Simulation summary

Ti2Pt2NiCuAl2 (P-4m2), -3% uniaxial strain along [001], other dimensions held; DFT-HSE06; D(E) averaged from about 0.2 eV below to about 0.2 eV above EF: 0.373 states/eV per atom; strain energy Es: 8.609 meV atom⁻¹; uniaxial stress (+ tensile, − compressive): -6.491 GPa
Lu2Zr2Ag (I4/mmm); DFT-PBEsol; D(E) averaged from about 0.2 eV below to about 0.2 eV above EF: 1.160 states/eV per atom; GH: 35.13 GPa; Hill Young's modulus EH: 92.05 GPa; elastic modulus C11: 135.2 GPa; elastic modulus C12: 38.75 GPa; elastic modulus C13: 66.97 GPa